Computed values

compound; space group; theory; result; experimental value
tetragonal Hf2ZnCaO6; P4/mmm; GGA-PBEsol; "density 6.993 g/cm³; mean distance to the nearest neighbour 2.186 Å; lattice constant a 4.047 Å; lattice constant c 8.097 Å; mean distance from the Hf site to its 6 nearest neighbours 2.024 Å"; -
monoclinic Al3GaIn2As6; Cm; GGA-PBE; "density 4.514 g/cm³; mean distance to the nearest neighbour 2.511 Å; lattice constant a 15.44 Å; lattice constant b 4.148 Å; lattice constant c 9.900 Å; β of the conventional cell 105.7 °"; -
hexagonal CoLi8S6; P6_3cm; GGA-PBE; "density 1.908 g/cm³; mean distance to the nearest neighbour 2.354 Å; lattice constant a 6.794 Å; lattice constant c 13.36 Å; mean distance from the S site to its first shell of neighbours 2.432 Å"; -
tetragonal CuAl; P4/mmm; GGA-PBE; "density 5.560 g/cm³; mean distance to the nearest neighbour 2.612 Å; lattice constant a 2.859 Å; lattice constant c 3.309 Å; mean distance from the Cu site to its 12 nearest neighbours 2.694 Å"; CuAl (η, C2/m): density = 5.31 g/cm³
orthorhombic MgBe3O4; Amm2; GGA-PBE; "density 2.792 g/cm³; mean distance to the nearest neighbour 1.669 Å; lattice constant a 2.831 Å; lattice constant b 6.755 Å; lattice constant c 7.174 Å; mean distance from the Mg site to its 4 nearest neighbours 1.902 Å"; -
MgCu2-type Al2La; -; GGA-PBEsol; "density 4.893 g/cm³; mean distance to the nearest neighbour 3.014 Å; lattice constant a 8.060 Å; mean distance from the La site to its 16 nearest neighbours 3.379 Å"; density = 4.74 g/cm³ (X-ray density), a = 8.145 Å (C15 Cu2Mg type)
CuPt-ordered In2AsSb; R3m; GGA-PBEsol; "density 5.637 g/cm³; mean distance to the nearest neighbour 2.686 Å; lattice constant a 4.459 Å; lattice constant c 21.88 Å; mean distance from the In site to its 4 nearest neighbours 2.734 Å"; -
tetragonal PbSnSi14; P-42m; DFT-LDA; "density 3.493 g/cm³; mean distance to the nearest neighbour 2.384 Å; lattice constant a 5.550 Å; lattice constant c 11.10 Å; mean distance from the Pb site to its 4 nearest neighbours 2.553 Å"; -
hexagonal SiC; P-6m2; GGA-PBEsol; "density 3.715 g/cm³; mean distance to the nearest neighbour 2.081 Å; lattice constant a 2.846 Å; lattice constant c 2.555 Å; shortest distance from Si to another atom 2.081 Å"; SiC (hexagonal, P63mc): density = 3.2 g/cm³ (300 K)
hexagonal NbMo2N3; P-6; r²SCAN; "density 8.188 g/cm³; mean distance to the nearest neighbour 2.036 Å; lattice constant a 5.146 Å; lattice constant c 2.891 Å; mean distance from the Mo site to its first shell of neighbours 2.093 Å"; -
tetragonal TiSnSr2O6; P4/mmm; GGA-PBE; "density 5.576 g/cm³; mean distance to the nearest neighbour 2.145 Å; lattice constant a 4.031 Å; lattice constant c 8.024 Å; mean distance from the Ti site to its 6 nearest neighbours 1.988 Å"; -
tetragonal CdHf2; I4/mmm; GGA-PBEsol; "density 12.42 g/cm³; mean distance to the nearest neighbour 3.036 Å; lattice constant a 3.047 Å; lattice constant c 13.52 Å; mean distance from the Cd site to its 12 nearest neighbours 3.123 Å"; a = 3.27, c = 11.88 Å (MoSi2 type)
cubic Be4SeS3; P-43m; GGA-PBEsol; "density 2.956 g/cm³; mean distance to the nearest neighbour 2.119 Å; lattice constant a 4.914 Å; mean distance from the Be site to its 4 nearest neighbours 2.128 Å"; -
K3LiCr2O8; P-3m1; GGA-PBEsol; "density 2.896 g/cm³; mean distance to the nearest neighbour 1.907 Å; lattice constant a 5.660 Å; lattice constant c 7.363 Å; mean distance from the Li site to its 6 nearest neighbours 2.189 Å"; -
ScBN2; C2/m; GGA-PBE; "density 3.668 g/cm³; mean distance to the nearest neighbour 1.746 Å; lattice constant a 13.68 Å; lattice constant b 2.775 Å; lattice constant c 6.003 Å; β of the conventional cell 92.82 °"; -
orthorhombic Cu3Ru; Pmmm; GGA-PBE; "density 9.665 g/cm³; mean distance to the nearest neighbour 2.512 Å; lattice constant a 2.512 Å; lattice constant b 3.759 Å; lattice constant c 5.307 Å; mean distance from the Ru site to its 12 nearest neighbours 2.619 Å"; -